Within PBEsol, In2ZnTe2 (space group P21/m) is found to have an average of the 5 shortest interatomic distances from the Zn site of 2.665 angstrom.